DFT results

| formula | system | theory | remark | result |
|---|---|---|---|---|
| the gas-phase ion-pair formation e⁻ + RhOI2 → RhI2⁺ (rearranged) + O⁻ + e⁻ | - | CCSD(T)//ωB97X-D3(BJ) | not checked against measurements; some of this molecule's thresholds have a large triples correction | thermochemical threshold energy at 0 K 11.27 eV |
| amorphous In-Zn-O with In:Zn = 1:1 | Zn atom (neighbours O at 1.88, 1.92 and 1.95 Å; H at 1.67 Å; nearest metal Zn at 2.96 Å; 1.67 Å from the defect) at interstitial H (charge -1; as H on metal; nearest metals Zn at 1.7 Å, In at 1.8 Å, In at 3.1 Å, Zn at 3.1 Å and In at 3.3 Å) | LAK on r2SCAN geometries | such values missed their lab check; a learned potential made the glass; usually not the lowest form at this charge; includes a lasting rearrangement of the glass | quadrupole coupling C_Q of ⁶⁷Zn 14.9 MHz; field-gradient asymmetry η 0.23 |